Simulation summary

[PBEsol at r2SCAN's lattice] wurtzite GaN (space group P6₃mc, hexagonal), Hᵢ-Nᵢ associate, charge +1, C1 symmetry, local vibrational mode: the highest of 7, mainly a stretch of N-H: harmonic frequency = 3002 cm⁻¹
[r²SCAN] Al₇InN₈ (space group Cm, monoclinic), Ruᵢ defect, alloy with an ordered atomic arrangement (remark: the spin is unsure; a lower state may be missing; this charge state isn't settled): m_loc(Ru), q = +3, PAW-sphere projection = 0.67 μB, m_loc(Ru), q = +1, PAW-sphere projection = 0.74 μB, m_loc(Ru), q = -1, PAW-sphere projection = 0.83 μB
[r²SCAN] 4H-SiC, Ir_Si defect, hexagonal Si site, spin moment 0 μB in charge state +1 and 1 μB in charge state 0 (remark: such values missed their lab check): E_rel (q = +1, from the q = 0 geometry) = 0.27 eV, Huang–Rhys S of the final charge state +1 after a vertical transition at the geometry of charge state 0 = 3.5, effective harmonic phonon energy of the q = +1 potential energy curve in the +1/0 configuration coordinate diagram = 68 meV, E_rel (q = 0, from the q = +1 geometry) = 0.28 eV, Huang–Rhys S of the final charge state 0 after a vertical transition at the geometry of charge state +1 = 3.5, effective harmonic phonon energy of the q = 0 potential energy curve in the +1/0 configuration coordinate diagram = 69 meV
[RPBE ΔSCF on r2SCAN+rVV10 geometries] clean W(110), F atom (bonded to 2 W of the surface) of reacted ClF3 (split into Cl (on W) and 3 × F (on W)), at a coverage of 0.88/nm² (remark: its lab check passed, but had no case like this; other products may be lower): binding energy of the F 1s photoemission line (zero at the Fermi level, calibrated using one measured line) = 684.48 eV
[r2SCAN on r2SCAN+rVV10 geometries] amorphous Si3N4 with 4.3 NH2 and 4.3 NH per nm², C atom (in C3H9Si; bonded to 3 H and Si; one of 3 alike) of the adsorbed product of the step N-H* + SiMe3(NMe2) → N-SiMe3* + HNMe2, coverage 0.86 per nm² (remark: one small patch, and a learned potential made the glass; the surface is metastable, as it has a lower form; the product may have lower forms): atoms-in-molecules (AIM) charge on C in the ground state = -0.71 e, Bader atomic charge q(C) in the core-hole final state, hole charge counted = -1.39 e, Bader electrons gained by the adsorbate upon core-hole creation (overestimates the charge transfer) = 0.10, initial-state C 1s CLS range over like atoms (max − min) = 0.19 eV
[transition-state theory on rev-vdW-DF2//r2SCAN+rVV10] clean Ru(0001), reaction Ta(NMe2)5 → Ta(NMe2)4* + NMe2* (Ta(NMe2)5 = pentakis(dimethylamido)tantalum) at a full inhibitor layer of bis(dimethylamino)dimethylsilane (bound by SiMe2(NMe2)2 → SiC6H17N2* + ½ H2; 1.9 per nm²), at a gas pressure of 10 Pa, in a 1.57 nm² simulation cell (remark: not checked against measurements; a product has no bond to the surface, and might desorb; an unconfirmed saddle; the inhibitors move aside, over an unknown barrier; the product can fall back, so it assumes a further step that takes 1 s; with estimated vibrations): common logarithm of the net per-site reaction rate in s⁻¹ at 150 °C, competition from other reactions ignored = -30.7, common logarithm of the net per-site reaction rate in s⁻¹ at 250 °C, competition from other reactions ignored = -27.7, common logarithm of the net per-site reaction rate in s⁻¹ at 350 °C, competition from other reactions ignored = -26.3
[DD-r2SCAN] diamond-cubic Ge, Tiᵢ defect, charge-state-specific ground-state geometry: lowest principal value of the defect elastic dipole, q = +2, Fermi energy at the valence-band maximum (expansion positive) = 7.6 eV, P2 (principal elastic dipole components ordered P1 ≤ P2 ≤ P3, positive = expansive), q = +2, EF = E_VBM = 7.6 eV, highest principal component of the elastic dipole tensor, P_max (charge state +2, Fermi level at the valence band maximum, positive for expansion of the host) = 8.2 eV
[PBEsol on HSE06 geometries] diamond cubic Si (space group Fd-3m), Ge on Si's site next to Zn on Si's site, charge -1, spin 1/2, about Cs symmetry, nucleus: Si with 4 Si at 2.35 to 2.36 Å, 5.97 Å from the atom with the most spin (remark: sensitive to the k-mesh): Voronoi spin population of the atom = 0.023 electrons
[rev-vdW-DF2] CHCHCHO/Cu(111): shortest interfacial C–Cu bond, adsorbate C to surface Cu = 2.05 angstrom, shortest interfacial O–Cu bond, adsorbate O to surface Cu = 1.98 angstrom, d_max(C-H) within the adsorbate = 1.12 angstrom, r_max(C–C), adsorbate-internal bonds = 1.42 angstrom, d(C–O) in the adsorbate = 1.26 angstrom
[r2SCAN molecular dynamics] SiGe (space group F4̄3m, cubic), recoiling Si atom, E_recoil = 22.6 eV, single run, T = 0 K, N = 144 atoms, CN = 4 (Ge), PKA direction [1 1 0.17], 28° off the PKA→Ge bond vector, impact parameter b = 0.5 Å to Si 3.9 Å ahead: kinetic energy of the primary knock-on atom at 3.64 fs = 21.03 eV, kinetic energy of the primary knock-on atom at 5.53 fs = 18.71 eV, kinetic energy of the primary knock-on atom at 7.56 fs = 15.21 eV, kinetic energy of the primary knock-on atom at 11.11 fs = 10.35 eV, kinetic energy of the primary knock-on atom at 16.4 fs = 11.71 eV, kinetic energy of the primary knock-on atom at 25.16 fs = 10.92 eV
[r²SCAN] a-In-Ga-O (cation ratio In:Ga = 3:1), O atom (bonded to 4 In; 2.69 Å from the defect) at interstitial H (charge +1; as a hydroxyl; nearest metals In at 2.5 Å, In at 2.7 Å, In at 2.7 Å, In at 2.9 Å and In at 3.2 Å) (remark: not checked against measurements; a learned potential made the glass; without the cell's charged background, about 0.2 eV higher per unit of positive charge; with the core hole its sign may differ): initial-state ΔBE(O 1s) vs. the O mean in the defect-free film = -0.02 eV, O 1s BE shift (initial state only, same atom, defective minus pristine) = 0.05 eV
[rev-vdW-DF2] elementary step SiH₃OCH₃* + * → CH₃O* + SiH₃* on Si-terminated TaSi₂(101̄2): dTS(O-Si), breaking bond = 2.45 angstrom, ν_imag of the transition state (magnitude, slab frozen) = 29 cm⁻¹, q_ads(TS), net Bader charge = -1.16 e, ZPVE correction to the forward barrier height = -0.02 eV
[GGA-PBEsol] La,Ta-codoped polar orthorhombic ZrO₂ (Pca2₁) with 12.5% La and 12.5% Ta on the cation sites, fully relaxed (zero stress), one Zr₂₄La₄Ta₄O₆₄ SQS realization, single ferroelectric domain, Voigt axes 1 ∥ long lattice vector and 3 ∥ P counted from fluorite (remark: not checked against measurements; the polar phase is strongly distorted; functionals disagree widely): stress-form piezoelectric constant (e33) = -2.68 C m⁻²
[HSE06 on r2SCAN+rVV10 geometries] boron-doped Al₀.₆₇Sc₀.₃₃N, hexagonal BN-like polymorph with planarity enforced, 16.7% cation-site doping, wz (0001) in-plane lattice, ε∥ = -1%, 1 SQS, Al₂₄Sc₁₆B₈N₄₈ (remark: not checked against measurements): energy referenced to the wurtzite film = 235.9 meV per formula unit
[RPBE//rev-vdW-DF2] fragmentation of the cyclic adsorbate C(CH₂CH₃)(SiCl)CHCHCHCH into ethyl-Cp and SiCl adspecies on the silicon-terminated (111) facet of NiSi₂ (remark: not checked against measurements): ΔE of reaction with adsorbates at infinite separation = -0.04 eV
[DD-PBE0 on HSE06 geometries] baddeleyite-type HfO₂, Mg_Hf-N_O associate, charge +2, spin 1/2, on the O site with 3 Hf at a mean 2.08 Å, about C1 symmetry, nucleus: Hf with 7 O at 2.04 to 2.25 Å, 3.06 Å from the atom with the most spin: Voronoi spin population of the atom = 0.012 electrons
[rev-vdW-DF2] splitting of CHCHCCHC* into co-products CHCCHC* and CH* on the (111) face of nickel (remark: this method missed its lab check; the barrier may be too low, as DFT didn't follow the whole path): barrier height from the adsorbed reactant to the transition state = 1.20 eV
[LC-ωPBE-D3(BJ)/SMD//B3LYP-D4 with no outer waters] aqueous ligand substitution [WO₂(C₂H₄NO₂)(OH)(H₂O)] + C₂H₅NO₂ → [WO₂(C₂H₄NO₂)(C₂H₅NO₂)(OH)] + H₂O, ligand, in any protonation state: glycinate (remark: not checked against measurements, and ωB97M-V/SMD's mean absolute error on binding constants is 8.1 log units): log Keq at 25 °C = 3.2
[rev-vdW-DF2] CF₃/NiAl(110) adsorption system with a bare substrate, not dissociated, surface concentration 1.08E14 cm-2 (remark: the same calculation in r2SCAN+rVV10 missed its lab check; at best metastable, as a reacted form is lower in r2SCAN+rVV10): adsorption energy (negative if bound) = -1.63 eV
[r2SCAN+rVV10] wurtzite-type AlN with boron substituted on 16.7% of the cation sites, (0001) film, -3% biaxial strain, one Al₄₀B₈N₄₈ SQS, single-domain (remark: linear only in small strains; functionals disagree widely): clamped-ion contribution to the piezoelectric constant e33 = -0.66 C m⁻², ion-relaxation contribution to e33 = 0.23 C m⁻²
[LAK on r2SCAN geometries] amorphous oxide with a metal composition of In:Ga:Zn = 2:1:2, In atom (bonded to 5 O; to 6 O without the defect; 2.69 Å from the defect) at an O vacancy (charge +2; the missing O was bonded to 1 In and 2 Ga; nearest metals Ga at 2.6 Å, In at 2.7 Å, Ga at 2.8 Å, Zn at 3.3 Å and Ga at 3.3 Å) (remark: such values missed their lab check, which had only other elements; a learned potential made the glass; the sign means little, as η is near 1): C_Q(¹¹⁵In) = 285 MHz
[PBEsol on r2SCAN+rVV10 geometries] free-standing (111) slab of polar orthorhombic (Pca21) ZrO₂ with 3 cation layers, polar c axis, F⁻ adsorption on the positive face and F-for-O substitution on the negative face, 1 of each per 46 Å² surface cell (remark: not checked against measurements): surface formation energy (mean of both faces, relative to the crystal and free HF and H2O at 0 K) = 0.78 J m⁻², energy measured from bulk monoclinic (P21/c) and reservoirs of free HF and H₂O at 0 K = 421.7 meV per cation, energy of the parent bulk crystal relative to the bulk monoclinic (P21/c) phase = 52.3 meV per cation, surface charge-pair formation energy E_f with respect to the clean film (per pair, HF in, H₂O out, favorable if negative) = -2.606 eV, electron potential energy in vacuum outside the positive polar surface minus that outside the negative one = 0.29 eV
[r2SCAN+rVV10] P21/c Hf₀.₅Zr₀.₅O₂ with 6.25% of the cations replaced by Ga, charge-balanced by O vacancies at 1.56% site concentration, fully relaxed, single Hf₁₅Zr₁₅Ga₂O₆₃ SQS: effective coordination number of Ga = 5.2, average bond distance of Ga to its bonded neighbors = 1.988 angstrom, effective coordination number of Hf = 6.6, average bond distance of Hf to its bonded neighbors = 2.123 angstrom, effective coordination number of Zr = 6.6, average bond distance of Zr to its bonded neighbors = 2.131 angstrom
[r2SCAN+rVV10 on rescaled rev-vdW-DF2 geometries] atomic H on the Si-terminated tetragonal MoSi2(112) surface, H at its most stable site, 1.2 atoms/nm² (remark: the same calculation in rev-vdW-DF2 missed its lab check on pure metals): energy change per hydrogen atom adsorbed from H₂ gas (negative if energy is released) = -0.64 eV
[ωB97M-V/SMD//B3LYP-D4] the first transition state in the aqueous cleavage of the Si-C bond of SiF3-CH3 (a cluster model of a low-k organosilicate) by HF, 2 further explicit waters, etchant at 1 mol/L, associative path; at this point: Si-F forms and H transfer: Wiberg bond index of the Si–C bond to the leaving group = 0.84, q_IAO(central Si) = 1.97 e, intrinsic atomic orbital (IAO) charge of the departing carbon = -0.94 e, forming-bond Si–F Wiberg index = 0.20
[B3LYP-D4/C-PCM] second transition state in the aqueous cleavage of the Si-H bond of Si(SiH3)(SnH3)(OH)-H (a cluster model of SiGeSn) by OH⁻, 3 further explicit waters, etchant at 1 mol/L, associative path; at this point: Si-H breaks: length of the Si–H bond to the leaving group = 3.339 angstrom, modulus of the imaginary frequency ωi = 118 cm⁻¹
[HSE06 on r2SCAN geometries] a-In-Zn-O (cation ratio In:Zn = 5:1), O atom (bonded to 3 In and 1 Zn; 2.88 Å from the defect) at interstitial H (charge +1; as a hydroxyl; nearest metals Zn at 2.2 Å, In at 2.5 Å, In at 2.5 Å, Zn at 2.7 Å and In at 2.8 Å) (remark: such values missed their lab check; a learned potential made the glass): ¹⁷O quadrupole coupling C_Q (eQV_zz/h) = 5.24 MHz
[scalar-relativistic Hartree-Fock] pair of neutral Sr and Bi atoms in vacuum, most stable electronic state found within the spin-unrestricted approach (remark: unlike r2SCAN's): number of unpaired electrons (nα − nβ) at r = 0.4 Å = 5, number of unpaired electrons (nα − nβ) at r = 0.45 Å = 7
[PBEsol on HSE06 geometries] α-Al₂O₃ (space group R3̄c, rhombohedral), V_O defect, charge -1, spin 1/2, about C1 symmetry, nucleus: O with 4 Al at 1.84 to 2.04 Å, 2.04 Å from the atom with the most spin (remark: this charge is never the stable one): ¹⁷O isotropic hyperfine coupling constant = -52.7 MHz, uniaxial hyperfine constant b of the oxygen-17 nucleus (A∥ = a + 2b) = -5.44 MHz, ¹⁷O CQ = 2.50 MHz, Voronoi spin population of the atom = 0.048 electrons
[r2SCAN+rVV10] Ru/o-Hf₀.₅Zr₀.₅O₂/Ru stack in short circuit ((111)-oriented Pca2_1 film, (0001)-oriented metal), 6 cation planes thick, ordered alloy, hcp Ru strained to fit the film, abrupt single-domain model, polarization counted from cubic fluorite, polarized from bottom to top, with one added H atom just above cation plane 5 from the bottom (by its place in the cubic fluorite), one per 45 Å², neutral cell, planes counted from the interface that the polarization points away from (remark: not checked against measurements): N(EF) in cation plane 1 = 0.092 per eV per cation, N(EF) in cation plane 2 = 0.0054 per eV per cation, N(EF) in cation plane 3 = 0.00028 per eV per cation, N(EF) in cation plane 4 = 0.00031 per eV per cation, N(EF) in cation plane 5 = 0.0067 per eV per cation, N(EF) in cation plane 6 = 0.14 per eV per cation
[r2SCAN+rVV10] zinc blende GaN with Sc on 45.8% of the cation sites, stress-free, one quasi-random Ga26Sc22N48 cell (remark: the same calculation in HSE06 missed its lab check): calculated energy gap (counting any defect levels) = 3.09 eV
[RPBE] Mo self-diffusion along the coincidence interface of Mo(110) with N-terminated wurtzite AlN(000-1), periodic interface cell with 6:5 surface cells, 19.5° between the lattices, AlN strain 1.4% × -0.6% (remark: the same calculation in r2SCAN missed its lab check; an idealized interface): V_Mo migration barrier along [1̄11] = 1.19 eV, V_Mo migration barrier along [11̄2] = 1.19 eV, energy barrier for migration of molybdenum self-interstitials parallel to [1̄11] = 0.53 eV, energy barrier for migration of molybdenum self-interstitials parallel to [11̄2] = 0.98 eV